formula	space group	functional	magnetic moment [μB per atom]
monoclinic WO2Br2	Cc	HSE06+D3	0.00